Crystal, Symmetry, System, Theory, Remark, Result
bare Mo(110), -, "reaction Mo(NMe2)4 → Mo(NMe2)3* + NMe2* (Mo(NMe2)4 = tetrakis(dimethylamido)molybdenum) at a full inhibitor layer of aniline (bound by aniline → C6H6N* + ½ H2; 2.6 per nm²), less one molecule per cell,, 1.54 nm² cell, gas at 10 Pa", transition-state theory on rev-vdW-DF2//r2SCAN+rVV10, not checked against measurements; an unconfirmed saddle; its electronic state is in doubt; with estimated vibrations, log10 of the rate constant from the adsorbed state in s⁻¹ at 250 °C -2.0
Ti-decorated Σ5 (310)[001] symmetric tilt GB in face-centred cubic Rh, -, "substituting for Rh, 1.09 solute atoms per nm²", r²SCAN, -, shortest Ti–Rh interatomic distance 2.59 Å; Bader charge on the titanium solute 1.56 e; extra boundary-normal displacement of the grains compared with the clean boundary (positive = expansion) 0.00 Å
beta-Ga2O3, "C2/m, no. 12", "oxygen monovacancy, on the O site with 3 Ga neighbours at a mean 1.91 Å, net spin 0 μB at charge +2 and 1 μB at charge +1, in a metastable form at charge +2", HISS, one charge is never the lowest (negative U); one vibration describes it poorly; from an extrapolated curve; such values missed their lab check, "S (q = +1, from the q = +2 geometry) 79"
unsupported (111) nanosheet comprising 5 cationic layers of orthorhombic Pbcn-HfO2, -, "indexed on a 4.9 × 5.7 × 5.2 Å cell, with 1 HF taken up on each face per 48 Å² cell", r2SCAN+rVV10, not checked against measurements, "effective coordination number in cation layer 1 from the surface, averaged over both faces 5.2; effective coordination number in cation layer 2 from the surface, averaged over both faces 5.9; effective coordination number in cation layer 3 from the surface, averaged over both faces 5.9"